Calculated properties

amorphous SiO2 with 4.1 OH groups/nm², C atom (in C8H20HfN2; bonded to 3 H and C; one of 4 alike) of the adsorbed product of the step O-H* + O-Hf(NEt2)3* → (O)2Hf(NEt2)2* + HNEt2 (earlier: Hf(NEt2)4 binds at O-H and loses NEt2 as HNEt2), at a coverage of 0.69/nm² by PBEsol ΔSCF on r²SCAN+rVV10 geometries (remark: not checked against measurements; one small patch, and a learned potential made the glass; the surface is metastable, as it has a lower form; the product may have lower forms) => core-level C 1s binding-energy shift (relative to C bonded to 3 H and C in gaseous Hf(NEt2)4) -0.37 eV